Computed values

YZn2MoO6 in Pca21 / r2SCAN / density 5.63 g/cm^3 / cohesive energy 5.32 eV per atom
triclinic Zr2Te3F2 in P-1 / r2SCAN+rVV10 / density 5.61 g/cm^3 / decomposition energy (negative if stable) 56 meV/atom / cohesive energy 5.12 eV per atom / DOS at the Fermi level 0.13 per eV per atom
Heusler Fe2VGe / r2SCAN / density 8.22 g/cm^3 / decomposition energy (negative if stable) 62 meV/atom / cohesive energy 4.61 eV per atom / DOS at the Fermi level 0.34 per eV per atom
hexagonal Sr2LaO3 in P-6m2 / r2SCAN / density 5.78 g/cm^3 / decomposition energy (negative if stable) 108 meV/atom / cohesive energy 5.59 eV per atom
Be19SiO2N10 in P63/mmc / SCAN / density 2.70 g/cm^3
orthorhombic YFeIr in Imma / r2SCAN / density 10.77 g/cm^3 / decomposition energy (negative if stable) 4 meV/atom / cohesive energy 5.89 eV per atom / DOS at the Fermi level 0.55 per eV per atom
monoclinic Al2IrO5 in C2/c / r2SCAN / density 7.31 g/cm^3 / decomposition energy (negative if stable) 22 meV/atom / cohesive energy 5.97 eV per atom / DOS at the Fermi level 0.21 per eV per atom
Co2NiCu3As3 in Amm2 / r2SCAN+rVV10 / density 8.62 g/cm^3 / decomposition energy (negative if stable) 173 meV/atom / cohesive energy 4.06 eV per atom / DOS at the Fermi level 0.56 per eV per atom
CsCeCl3 in Pnma / r2SCAN+U / density 3.53 g/cm^3 / decomposition energy (negative if stable) 97 meV/atom / DOS at the Fermi level 0.74 per eV per atom
WZn3As4 in P-1 / r2SCAN+rVV10 / density 7.33 g/cm^3 / decomposition energy (negative if stable) 65 meV/atom / cohesive energy 3.32 eV per atom / DOS at the Fermi level 0.30 per eV per atom
monoclinic MnFeSe2I in C2/m / r2SCAN+rVV10 / density 5.24 g/cm^3 / cohesive energy 3.62 eV per atom
Zn2Al2O5 in Pmc21 / r2SCAN / density 4.97 g/cm^3 / decomposition energy (negative if stable) 52 meV/atom / cohesive energy 5.27 eV per atom
tetragonal CaNb4Pd2 in I4/mmm / r2SCAN / density 7.88 g/cm^3 / decomposition energy (negative if stable) 77 meV/atom / cohesive energy 5.38 eV per atom / DOS at the Fermi level 0.84 per eV per atom
chalcopyrite CuAlSe2 / r2SCAN+rVV10 / density 4.83 g/cm^3 / decomposition energy (negative if stable) -35 meV/atom / cohesive energy 4.06 eV per atom; vs measured: density = 4.7 g/cm³ (chalcopyrite)
triclinic SrTaSO7 in P-1 / r2SCAN / density 4.73 g/cm^3 / decomposition energy (negative if stable) 65 meV/atom / cohesive energy 5.73 eV per atom
triclinic K3Ti2NH3OF15 in P1 / r2SCAN / density 2.51 g/cm^3 / decomposition energy (negative if stable) 27 meV/atom / cohesive energy 4.30 eV per atom
orthorhombic Ni3AgAs3 in Pmmn / r2SCAN+rVV10 / density 8.24 g/cm^3 / decomposition energy (negative if stable) 42 meV/atom / cohesive energy 4.10 eV per atom / DOS at the Fermi level 0.41 per eV per atom
cubic LiCa4B3N6 in Im-3m / r2SCAN / density 2.65 g/cm^3 / decomposition energy (negative if stable) -41 meV/atom / cohesive energy 5.43 eV per atom; vs measured: density = 2.615 g/cm³ (cubic, X-ray density)
monoclinic La2GeTe4 in Cc / r2SCAN+rVV10 / density 6.37 g/cm^3 / decomposition energy (negative if stable) 51 meV/atom / cohesive energy 4.57 eV per atom
trigonal Cu5InO4 in P-3m1 / r2SCAN / density 6.59 g/cm^3 / decomposition energy (negative if stable) 243 meV/atom / cohesive energy 3.93 eV per atom / DOS at the Fermi level 0.32 per eV per atom
Lu2Mn3Si in R-3m / r2SCAN / density 8.47 g/cm^3 / decomposition energy (negative if stable) 68 meV/atom / cohesive energy 4.16 eV per atom / DOS at the Fermi level 0.65 per eV per atom
B35 CoSn / r2SCAN / density 8.62 g/cm^3 / cohesive energy 3.94 eV per atom / DOS at the Fermi level 0.507 per eV per atom
SnSe3 in P1 / r2SCAN+rVV10 / density 5.57 g/cm^3 / decomposition energy (negative if stable) 18 meV/atom / cohesive energy 3.21 eV per atom / DOS at the Fermi level 0.05 per eV per atom
In2B in Cmcm / r2SCAN / density 6.55 g/cm^3 / decomposition energy (negative if stable) 236 meV/atom / cohesive energy 3.43 eV per atom / DOS at the Fermi level 0.33 per eV per atom
monoclinic Cs4(CN)I3 in Cm / r2SCAN / density 4.18 g/cm^3 / decomposition energy (negative if stable) 42 meV/atom / cohesive energy 3.40 eV per atom
rhombohedral Sc3MgPtP5 in R3m / r2SCAN+rVV10 / density 4.59 g/cm^3 / cohesive energy 5.04 eV per atom / DOS at the Fermi level 0.20 per eV per atom
monoclinic PdCu2Sb2 in C2/m / r2SCAN+rVV10 / density 8.50 g/cm^3 / decomposition energy (negative if stable) 35 meV/atom / cohesive energy 3.84 eV per atom / DOS at the Fermi level 0.36 per eV per atom
monoclinic Li2Zn6FeGaO8(CO3)2 in Pc / r2SCAN+U / density 4.50 g/cm^3 / decomposition energy (negative if stable) 48 meV/atom
orthorhombic Ti3MoN5 in Amm2 / r2SCAN / density 5.58 g/cm^3 / cohesive energy 6.27 eV per atom / DOS at the Fermi level 0.33 per eV per atom
NiCr2ZrO6 in P2/c / r2SCAN+U / density 5.77 g/cm^3 / decomposition energy (negative if stable) 45 meV/atom
TaAu2 in I4/mmm / r2SCAN / density 18.15 g/cm^3 / decomposition energy (negative if stable) 7 meV/atom / cohesive energy 5.03 eV per atom / DOS at the Fermi level 0.43 per eV per atom
monoclinic AlNbMoO7 in P2/c / r2SCAN+rVV10 / density 5.05 g/cm^3 / decomposition energy (negative if stable) 44 meV/atom / cohesive energy 6.32 eV per atom